First-principles data

According to r²SCAN, orthorhombic Zr₃SiO (Cmcm, No. 63) has an E_f of -1.64 eV atom⁻¹.
According to r²SCAN, tetragonal MnNi₄Ga₃ (P4/mmm, No. 123) has an E_f of -0.36 eV atom⁻¹.
According to r²SCAN, rock-salt RbI (Fm-3m) has an E_f of -1.73 eV atom⁻¹. Measurements on it find a formation enthalpy of -81.04 kcal/mol (298 K).
According to r²SCAN, SbP3O9 (Cc) has an E_f of -2.10 eV atom⁻¹.
At the r²SCAN level, Ra3Si4P6 (P21/m) shows an E_f of -0.75 eV atom⁻¹.
According to r²SCAN, orthorhombic Rb₃OCl (Pnma, No. 62) has an E_f of -1.54 eV atom⁻¹.
According to r²SCAN, orthorhombic ZrTi₂Ge (Cmcm, No. 63) has an E_f of -0.62 eV atom⁻¹.
At the HSE06+D3 level, orthorhombic silver copper sulfide (Pnma, No. 62) shows an E_f of -0.17 eV atom⁻¹.
At the HSE06 level, monoclinic Sr₂V₃O₉ (Cc, No. 9) shows an E_f of -2.82 eV atom⁻¹.
At the r2SCAN+rVV10 level, monoclinic SiPN₃ (P2₁, No. 4) shows an E_f of -0.87 eV atom⁻¹.
According to r²SCAN, Sc3Co8Sn (P3m1) has an E_f of -0.23 eV atom⁻¹.
According to r²SCAN, trigonal BaSr₂O₃ (P3̄m1, No. 164) has an E_f of -2.86 eV atom⁻¹.
At the r²SCAN level, tetragonal Li₂NiGe₂ (I4₁/amd, No. 141) shows an E_f of -0.32 eV atom⁻¹.
According to r2SCAN+rVV10, BiInO3 (Pna21) has an E_f of -1.61 eV atom⁻¹.
According to r²SCAN, monoclinic Li₅NbO₅ (C2/m, No. 12) has an E_f of -2.46 eV atom⁻¹.
According to r2SCAN+rVV10, calcium ferrite-type CaAl₂O₄ has an E_f of -3.36 eV atom⁻¹. When CaAl2O4 (amorphous) is measured, the formation enthalpy is -545 kcal/mol, or -3.38 eV/atom (298 K, glass).